Within MACE-MPA-0 (machine-learned potential), InGa2Al3P6 [P31m, trigonal] is found to have a V/N of 22 A^3/atom.